First-principles data

compound & space group & system & theory & mean U_LR [eV] & average intersite interaction V with the ligands from linear-response theory [eV] & d character of the VBM (PBEsol+U+V) [%] \\
\hline
Co2Mn3F10 & C2/m & element: Mn & PBEsol+U+V & 5.51 & 0.91 & 51 \\
Li4V3O7 & P1 & element: V & PBEsol+U+V & 6.00 & 1.09 & 47 \\
Lu2CuTiO6 & P21/c & element: Cu & PBEsol+U+V & 9.33 & 0.69 & 9 \\
Li3Co2Fe2O8 & C2/m & element: Fe & PBEsol+U+V & 6.73 & 0.94 & 16 \\
Cu2CoO3 & Pmmn & element: Cu & PBEsol+U+V & 9.29 & 0.99 & 17 \\
cesium hexachlorotungstate(IV) & I4/mmm & element: W & PBEsol+U+V & 2.22 & 0.04 & 59 \\
Rb2CoFeO4 & Pc & element: Co & PBEsol+U+V & 7.21 & 1.70 & 20 \\
VMo3O6 & R3 & element: Mo & PBEsol+U+V & 4.56 & 0.96 & 64 \\
iron carbonate & C2/c & element: Fe & PBEsol+U+V & 7.46 & 0.94 & 17 \\
Fe2P2O7 & C2/m & element: Fe & PBEsol+U+V & 7.45 & 1.03 & 26 \\
NbTeI3 & P2/c & element: Nb & PBEsol+U+V & 3.36 & 0.24 & 29 \\
LiMnVO4 & Cmcm & element: Mn & PBEsol+U+V & 7.04 & 1.03 & 28 \\
FeVO3 & R-3 & element: V & PBEsol+U+V & 6.23 & 1.19 & 49 \\
CoMnF6 & R-3 & element: Co & PBEsol+U+V & 8.72 & 1.39 & 19 \\
MgFe4MoO8 & C2/m & element: Mo & PBEsol+U+V & 4.41 & 1.00 & 50 \\
NiReF6 & I4/m & element: Ni & PBEsol+U+V & 8.63 & 1.38 & 62 \\